[DD-RSH-CAM] Si₂CN₄ (silicon carbodiimide nitride) in Aea2, Au_C: shortest Au–N bond length, q = -3 = 2.01 angstrom, off-centre displacement of the Au atom at charge -3 = 0.82 angstrom